DFT results

Within r²SCAN+rVV10, Ta₃Bi₅ in P3̄m1 is found to have a volume of 28.8 Å³ per atom.